Simulation summary

## CaO4 in P2/m
vdW-DF3-opt2 results
density of states within about 0.2 eV of the Fermi level: 0.878 states/eV per atom